- interstitial F at the coincidence interface of Pnma NiSi(010) with Ta-terminated WC-type TaN(0001), 1.42 nm² of interface per solute atom, surface cell ratio 5:19, relative rotation 7.4°, residual TaN strain 3.5% / -3%: PBEsol (remark: not checked against measurements; an idealized interface, with no sites tried inside the TaN) segregation energy at the most stable site, relative to an interstitial site in bulk NiSi (negative = favourable) -2.45 eV